DFT results

When the NiSb₂ (010) surface (Pnnm) (slab thickness = 9.5 Å) is calculated with GGA-PBE, the E_surf is 0.72 J m⁻². We ran AM05 on the Cu₂NiSn (010) surface (P2₁/m) (slab thickness = 4.3 Å) and found that its E_surf is 1.43 J m⁻². We ran LDA on the MnNaP (100) surface (P4/nmm) (slab thickness = 5.6 Å) (remark: doubtful: it includes the strain energy of another functional's geometry) and found that its E_surf is 1.38 J m⁻². When the (11-20) surface of InAl2P2As (P3m1) (8.0 Å film) is calculated with GGA-PBEsol, the E_surf is 0.78 J m⁻². When the Co₂Ru (0001) surface (P3̄m1) (slab thickness = 6.2 Å) is calculated with SevenNet-l3i5 (machine-learned potential), the E_surf is 3.93 J m⁻². We ran GGA-PBE on the B₆La (111) surface (Pm3̄m) (slab thickness = 11.9 Å) (remark: doubtful: it includes the strain energy of another functional's geometry) and found that its E_surf is 1.55 J m⁻². We ran SevenNet-l3i5+D3(BJ) (machine-learned potential) on the (10-10) surface of ZnTe (P63mc) (5.0 Å film) and found that its E_surf is 0.60 J m⁻². When ZnTe (F-43m) is measured, the surface energy is 0.56 J/m² ((110) face, fracture energy, fracture experiments). We ran GGA-PBE on the (11-20) surface of GaAlO3 (R-3) (9.9 Å film) and found that its E_surf is 1.56 J m⁻².